Simulation summary

amorphous SiCN:H with a hydrogen content of 21 at.% (simulation cell Si46N32C26H28), one CH4 molecule, most stable location in one simulation box, center-to-nearest-atom distance in undisturbed glass: 2.3 Å, shortest H···H contact: 1.98 Å
functional: r2SCAN on r2SCAN+rVV10 geometries
remark: not checked against measurements; the glass is a bond-switching model; for the intact gas, which may also react with the glass
energy of solution from the gas phase (negative if energetically favourable): 0.20 eV

TiC in Fm-3m, no. 225, Cu at the Ti position
functional: r²SCAN
remark: not checked against measurements
defect formation energy of dissolved Cu, chemical potentials fixed by bulk Cu and bulk Ti: 6.60 eV

an extra Li atom in amorphous Ti37Al27C36, relaxed from the largest voids, mean over sites
functional: PBEsol on r2SCAN geometries
remark: not checked against measurements; a learned potential made the glass
solution energy relative to bulk Li: 0.03 eV

TaB2 in P6/mmm, no. 191, Cu at the Ta position
functional: RPBE on r2SCAN geometries
remark: not checked against measurements
defect formation energy of dissolved Cu, chemical potentials fixed by bulk Cu and bulk Ta: 2.01 eV

TiAlN2 in I41/amd, no. 141, interstitial Li atom, ordered phase of the alloy
functional: RPBE on r2SCAN geometries
remark: not checked against measurements
solution energy of Li relative to bulk Li: 4.29 eV

an extra Cu atom in porous organosilicate glass (SiCOH) with two methyl groups to three Si, charge +1, Fermi level at mid-gap, mean over cells' lowest sites
functional: PBEsol on r2SCAN geometries
remark: not checked against measurements; the glass is a bond-switching model
solution energy relative to bulk Cu: 2.34 eV
E_sol (ref. free Cu atom): -1.74 eV

interstitially incorporated K in amorphous Al2SiO5, +1 charge state, Fermi level at the middle of the gap, averaged over supercells using the most stable site in each
functional: DD-PBE0 on r2SCAN geometries
remark: not checked against measurements; a learned potential made the glass
E_sol (ref. free K atom): -3.57 eV

an extra W atom in amorphous Ru50Ta50, relaxed from the largest voids, mean over sites
functional: PBEsol on r2SCAN geometries
remark: not checked against measurements; a learned potential made the glass
solution energy relative to bulk W: 0.87 eV

Ta2AlC in P63/mmc, interstitial Cu
functional: PBEsol on r2SCAN geometries
remark: not checked against measurements
solution energy of Cu relative to bulk Cu: 0.69 eV

W in Im-3m, interstitial I, most stable site, I next to 9 W, host W displaced off the lattice sites, I taken from HI with release of H2
functional: r2SCAN+rVV10 on rescaled r2SCAN geometries
remark: not checked against measurements; the small cell strains the interstitial, raising its energy
heat of solution without zero-point correction: 14.73 eV
heat of solution with the ZPE correction calculated in r2SCAN: 14.77 eV

interstitial Ca atom in organosilicate glass (SiCOH) with 25% CH2 bridges, +1 charge state, Fermi level at the middle of the gap, averaged over supercells using the most stable site in each
functional: r2SCAN+rVV10 on r2SCAN geometries
remark: not checked against measurements; the glass is a bond-switching model
solution energy relative to bulk Ca: -0.22 eV
E_sol (ref. free Ca atom): -2.45 eV

amorphous SiO2 of ordinary density, built by bond switching, one triplet O2 molecule, at one cell's lowest site, centred 3.02 Å from the nearest atom of the undisturbed glass, closest contact O to O 3.02 Å
functional: r2SCAN+rVV10
remark: not checked against measurements; the glass is a bond-switching model; the search can miss sites where the gas takes an electron or reacts
energy of solution from the gas phase (negative if energetically favourable): -0.32 eV
ZPE term in the dissolution energy: 0.02 eV

interstitially incorporated Cu in amorphous TiO2, +2 charge state, Fermi level at the middle of the gap, averaged over supercells using the most stable site in each
functional: DD-PBE0 on r2SCAN geometries
remark: not checked against measurements; a learned potential made the glass
E_sol (ref. free Cu atom): -4.06 eV

interstitially incorporated Cu in amorphous LaAlO3, +1 charge state, Fermi level at the middle of the gap, averaged over supercells using the most stable site in each
functional: DD-PBE0 on r2SCAN geometries
remark: not checked against measurements; a learned potential made the glass
E_sol (ref. free Cu atom): -2.43 eV

interstitial metal atom, Mo, in a-SiN:H with hydrogen concentration of 20 at.%, +4 charge state, Fermi level at the middle of the gap, averaged over supercells using the most stable site in each
functional: HSE06 on r2SCAN geometries
remark: not checked against measurements; the glass is a bond-switching model; charge or spin leaves the guest in some cells
E_sol (ref. free Mo atom): 2.44 eV

Ir in Fm-3m, Na on Ir's site
functional: PBEsol on r2SCAN geometries
remark: not checked against measurements
solution energy of Na relative to bulk Na: 1.74 eV